DFT results

gas-phase ion-pair formation e⁻ + Re(NMe2) → Re⁺ + NMe2⁻ + e⁻ by B2GP-PLYP-D3(BJ)//ωB97X-D3(BJ) (remark: not checked against measurements) → thermochemical threshold energy at 0 K 9.71 eV
the gas-phase ion-pair formation e⁻ + n-C4H10 → C2H5⁺ + C2H5⁻ + e⁻, parent molecule: butane by r2SCAN-D4//ωB97X-D3(BJ) (remark: not checked against measurements) → thermochemical threshold energy at 0 K 12.01 eV
gas-phase dipolar dissociation e⁻ + FeI2(CO) → FeI2⁻ + CO⁺ + e⁻ by PBE0-D3(BJ)//ωB97X-D3(BJ) (remark: not checked against measurements) → thermochemical threshold energy at 0 K 12.39 eV
gas-phase dissociative ionization e⁻ + ZnCl(hfac) → ZnCl + hfac⁺ (rearranged) + 2 e⁻, hfac: hexafluoroacetylacetonato by B2GP-PLYP-D3(BJ)//ωB97X-D3(BJ) (remark: not checked against measurements) → thermochemical threshold energy at 0 K 14.40 eV
the gas-phase dissociative electron attachment e⁻ + Rh(Me-amd)(C2H4) → Rh(C2H4)⁻ + Me-amd, Me-amd: N,N'-dimethylacetamidinato by B2GP-PLYP-D3(BJ)//ωB97X-D3(BJ) (remark: not checked against measurements) → thermochemical threshold energy at 0 K 3.07 eV
the gas-phase dissociative electron attachment e⁻ + Sn(SiMe3)Cl3 → Sn(SiMe3)Cl2 + Cl⁻ by PBE0-D3(BJ)//ωB97X-D3(BJ) (remark: not checked against measurements) → thermochemical threshold energy at 0 K 0.15 eV
the gas-phase dissociative electron attachment e⁻ + CF3CHO → CF3CO + H⁻, parent molecule: trifluoroacetaldehyde by CCSD(T)//ωB97X-D3(BJ) (remark: not checked against measurements) → thermochemical threshold energy at 0 K 3.20 eV
gas-phase ion-pair dissociation e⁻ + SiCl2(OH) → SiCl(OH)⁺ + Cl⁻ + e⁻ by ωB97M-V//ωB97X-D3(BJ) (remark: not checked against measurements) → thermochemical threshold energy at 0 K 8.42 eV